Compound & Space group & Method & Remark & Computed band gap [eV] \\
\hline
monoclinic La2Dy3Ge4 & #14 & r²SCAN & 4f levels left out & 0.00 \\